With LAK on r2SCAN geometries, we obtain for In-substituted diamond (Fd-3m, In/(In+C) = 1.56%, In content 2.8×10²¹ cm⁻³) (periodic array of neutral dopants, at the undoped r2SCAN lattice, no spin-orbit coupling) (remark: not checked against measurements; the valence band edge is ill-defined) a theoretical mean position of the majority-spin In p level in the band gap with respect to the valence band top of 0.44 eV, a theoretical bottom of the majority-spin In p level in the gap above the valence band edge of 0.05 eV, a theoretical E<sub>top</sub> of the majority-spin In p gap level − E<sub>VBM</sub> of 0.80 eV, an in-gap In p-level filling (majority spin) of 100 % and a majority-spin In p gap-level weight on In of 27 %.
With HSE06 + one-dimensional multiphonon theory, we obtain for a silicon self-interstitial (Si<sub>i</sub>) in zinc-blende SiC (net spin 1 μB at charge +1 and 0 μB at charge 0) (remark: one charge is never the lowest (negative U); from an extrapolated curve; other routes probably dominate; such values missed their lab check badly, and real capture can be far faster) a hole-capture cross section of the 0 charge state at 300 K, direct multiphonon process of 7.2e-23 cm², a hole-capture cross section of the 0 charge state at 150 K, direct multiphonon process of 5.9e-23 cm², a hole-capture cross section of the 0 charge state at 450 K, direct multiphonon process of 1.5e-22 cm², a direct multiphonon rate coefficient for hole capture at T = 300 K into the defect with initial charge q = 0 of 6.4e-16 cm³/s and an E<sub>a</sub>(σ<sub>p</sub>) near 300 K, q = 0 before capture of 0.03 eV.
Calculations on an O atom (bonded to 3 Si at 1.80 to 1.90 Å; 2.6 Å from the defect's centre; 0.4 Å into the 4H-SiC from the interface at the C face (000-1) of 4H-SiC) at a Si vacancy (charge +1; spin moment 1 μB; 1.4 Å into the 4H-SiC from the interface at the C face (000-1) of 4H-SiC) in a stack of SiO2 on the polar faces of 4H-SiC with PBEsol ΔSCF on HSE06 geometries (remark: atoms' shifts narrowly missed their lab check; one small model of the interface; atoms move off their sites; includes this model's interface dipole) yield a ΔE<sub>init</sub>(O 1s) relative to the mean binding energy inside defect-free a-SiO<sub>2</sub> of 2.74 eV and a total minus initial-state O 1s BE shift, both measured from the mean line inside the amorphous SiO<sub>2</sub> with the defect absent of -1.42 eV.
With r2SCAN, we obtain for an O atom (bonded to 3 In; 3.01 Å from the defect) at interstitial H (charge +1; as a hydroxyl; nearest metals Zn at 2.5 Å, In at 2.7 Å, Zn at 2.7 Å, In at 2.8 Å and Ga at 3.1 Å) in amorphous InGaZnO_x (In/Ga/Zn molar ratio 2/3/1) (remark: not checked against measurements; a learned potential made the glass; includes a lasting rearrangement of the glass; without the cell's charged background, about 0.2 eV higher per unit of positive charge; with the core hole its sign may differ) an O 1s XPS binding energy shift (initial-state approximation) referenced to the mean of all O sites in the defect-free film of -0.57 eV and an initial-state oxygen 1s core-electron binding energy minus that of the same atom without the defect of 0.04 eV.
With DD-r2SCAN, we obtain for tin substituting for zinc (Sn<sub>Zn</sub>) in zinc-blende ZnTe (in its lowest form at each charge) (remark: not checked against measurements) a relaxation volume in charge state +1 with the Fermi level at the valence band maximum of 25.7 Å3, a defect relaxation volume in charge state +1 at E<sub>F</sub> = E<sub>CBM</sub> of 42.6 Å3, a gradient of formation energy against tensile biaxial strain, (001) plane, charge +1, p-type limit (E<sub>F</sub> at VBM) of -75 meV/% and a linear coefficient of E<sub>f</sub>(ε) for uniaxial stress in the [110] direction, ε > 0 in tension, charge state +1, ε<sub>F</sub> at the VBM of -37 meV/%.
With RPBE-D3//r2SCAN+rVV10, we obtain for MgCp2 adsorbed on hydroxylated β-Ga2O3(010), with 5.8 terminal OH and 5.8 bridging OH per nm² (coverage 0.73 per nm², intact) (remark: not checked against measurements; partly dissociated, with a bond stretched by over 18%) an adsorption energy (negative if bound) of -1.76 eV.
Calculations on rhenium substituting for lithium (Re<sub>Li</sub>) in ferroelectric LiNbO<sub>3</sub> (R3c) with HSE06 yield a shortest Re–O bond length, q = +6 of 1.78 Å, a distance of the Re atom from the lattice site, charge +6 of 0.14 Å, a shortest Re–O bond length, q = +5 of 1.76 Å, a distance of the Re atom from the lattice site, charge +5 of 0.16 Å, a shortest Re–O bond length, q = +4 of 1.86 Å and a distance of the Re atom from the lattice site, charge +4 of 0.18 Å.
Calculations on an In atom (bonded to 5 O; 3.23 Å from the defect) at an O vacancy holding two H (charge 0; as two H on metals; the missing O was bonded to 1 In and 2 Zn; nearest metals Zn at 2.0 Å, In at 2.0 Å, Zn at 2.3 Å, In at 3.2 Å and Ga at 3.5 Å) in amorphous InGaZnO_x (In/Ga/Zn molar ratio 3/1/2) with LAK on r2SCAN geometries (remark: such values missed their lab check, which had only other elements; a learned potential made the glass) yield a ¹¹⁵In quadrupole coupling C_Q (eQV_zz/h) of -169 MHz.
Calculations on a freestanding [0001]-oriented nanowire, 0.44 nm in diameter, of Pt<sub>2</sub>Al<sub>3</sub> (P-3m1) (5 atoms per repeat, as Al3Pt2, 300 K, current along the wire) with PBEsol on rescaled r2SCAN geometries (remark: not checked against measurements) yield a ballistic conductance for a Fermi level shift of -0.2 eV of 1.98 G₀, a ballistic conductance for a Fermi level shift of -0.1 eV of 1.53 G₀, a ballistic conductance for a Fermi level shift of +0.1 eV of 1.03 G₀ and a ballistic conductance for a Fermi level shift of +0.2 eV of 1.60 G₀.
Calculations on bromine substituting for phosphorus (Br<sub>P</sub>) in InAlP<sub>2</sub> (P-4m2) with r2SCAN yield a shortest Br–Al bond length, q = +2 of 2.70 Å, a distance of the Br atom from the lattice site, charge +2 of 0.01 Å, a shortest Br–Al bond length, q = 0 of 2.46 Å and a distance of the Br atom from the lattice site, charge 0 of 0.94 Å.
Calculations on zinc blende Al0.67Sc0.33N with Ca on 2.08% of the cation sites and Ti on 2.08% of the cation sites (stress-free, one quasi-random Al30Sc16TiCaN48 cell) with r2SCAN+rVV10 yield an ECN(Ti) of 4.0, an average bond length l<sub>av</sub> of Ti of 1.930 Å, an ECN(N) of 3.8 and an average bond length l<sub>av</sub> of N of 1.955 Å.
With rev-vdW-DF2, we obtain for the reaction SiH3N(C(CH3)(NCH(CH3)2))(CH(CH3)2)* → iPr-amd* + SiH3* on Cu(111) (iPr-amd: N,N'-diisopropylacetamidinate) (remark: this method missed its lab check; a lower, chelated state may have been missed) an energy barrier for the surface reaction from the adsorbed initial state of 0.49 eV.
Calculations on the gas-phase dissociative electron attachment e⁻ + SeMe(OSiMe3) → SeMe + OSiMe3⁻ with ωB97M-V//ωB97X-D3(BJ) (remark: not checked against measurements) yield a 0 K thermochemical limit for the reaction of -0.14 eV.
With rev-vdW-DF2, we obtain for solid Hf(C7H14NO)4 (C7H14NO has SMILES CC(C)N=C([O-])C(C)C) (molecular crystal, space group P-1, 4 formula units per primitive cell, hypothetical packing copied from the Zr analogue) (remark: this method missed its lab check on differences between like compounds; this functional's sublimation energies depend on the pseudopotentials) a static energy of sublimation ΔE<sub>sub</sub>, phonons and molecular vibrations excluded of 156.6 kJ/mol, a sublimation enthalpy at 298 K, estimated as the static lattice energy magnitude minus 2RT of 151.7 kJ/mol, a rigid-molecule static sublimation energy (in-crystal molecular geometry) of 168.3 kJ/mol and an energy change on relaxing an isolated molecule from its crystal geometry of -11.7 kJ/mol.
Calculations on an O atom (of a hydroxyl; neighbours Zn at 2.02 Å (which has 4 O), In at 2.18 Å (6 O), In at 2.37 Å (6 O); H at 0.992 Å; 0.99 Å from the defect) at interstitial H (charge +1; as a hydroxyl; nearest metals Zn at 2.4 Å, In at 2.6 Å, In at 2.7 Å, In at 3.0 Å and In at 3.1 Å) in amorphous indium-zinc oxide (5:1 In:Zn) (1 eV broadening, energy scale calibrated to ZnO's measured peak) with r2SCAN with a full core hole (remark: such values missed their lab check; a learned potential made the glass) yield an E<sub>onset</sub> (O K-edge, σ = 0.25 Mb) of 533.30 eV, an O K-edge XAS centroid (528–548 eV) of 539.33 eV, an energy of the 1st of 2 peaks in the oxygen K-edge X-ray absorption spectrum of 536.1 eV and an energy position of oxygen K-edge XANES peak 2 of 2 of 537.9 eV.
Calculations on interstitial Co in zinc-blende SiGe (F-43m) (an ordered alloy, charge 0, spin 3/2, about Td symmetry, nucleus: Si with 4 Ge at 2.41 to 2.44 Å and 1 Co at 2.44 Å, 2.44 Å from the atom with the most spin, mean of 4 alike) with r2SCAN on HSE06 geometries yield an integrated spin magnetization in the atom's Voronoi volume of 0.051 electrons.